tetragonal GaCu2BSe4 (121) surface in I-4 | r²SCAN (remark: may be polar) | specific surface energy: 0.6 J/m^2
Magnéli phase Ti8O15 | r2SCAN+U | largest local moment: 0.53 μ_B | saturation magnetic polarisation Js: 0.00 T | energy advantage of parallel spin alignment over the best alternative arrangement: -11 meV per magnetic atom
tetragonal Mo4Ta3Ti2 in I4/mmm | r²SCAN | crystallographic density Dx: 11.36 g cm⁻³ | E_hull (compound itself excluded from the hull): 30 meV per atom | cohesive energy (E_coh): 6.33 eV/atom | DOS(EF): 0.81 per eV per atom
Zn2WO4 in C2/c, As on O's site | the study of a defect (r2SCAN, against HSE06's band edges) | E_f(defect) at EF = (EV + EC)/2 for the most favorable chemical potentials: 2.25 eV | ΔHf of the defect at EF = E_VBM + Eg/2 on its energetically preferred site, in its most favorable growth limit: 2.25 eV
tetragonal Ni7Co4Fe in P4/mmm, neutral v_Ni defect | r²SCAN | M_tot(with vacancy) − M_tot(pristine): -0.77 μ_B
hcp Ru in P63/mmc | r²SCAN | crystallographic density Dx: 12.44 g cm⁻³ | E_hull (compound itself excluded from the hull): 1 meV per atom | cohesive energy (E_coh): 6.30 eV/atom | DOS(EF): 0.77 per eV per atom; vs measured: density 12.37 g/cm³ (close-packed hexagonal, 298 K), cohesive energy 6.74 eV per atom (sublimation enthalpy)
rhombohedral GdTlNa2Cl6 in R-3 | r2SCAN+U, at the ground state's structure | estimated energy separation from the Ce³⁺ 5d state to the conduction band minimum: 0.86 eV
Pd5AuIn3 in P63/mcm | r²SCAN | crystallographic density Dx: 11.64 g cm⁻³ | E_hull (compound itself excluded from the hull): 32 meV per atom | cohesive energy (E_coh): 3.95 eV/atom | DOS(EF): 0.34 per eV per atom
monoclinic Zn7Mg40PbN32 in Cm, no spin | r2SCANh | theoretical energy gap: 1.3 eV
rhombohedral TiCr3Li3O8 in R-3m | r2SCAN+U | cell volume per atom: 10 Å3/atom
Pr3Th5As8 in R-3m | r²SCAN | modulus of rigidity (G): 53 GPa | E-modulus: 133 GPa
petedunnite (ZnCaSi2O6) in C2/c, (110)-oriented surface | r²SCAN | ionization potential: 7.5 eV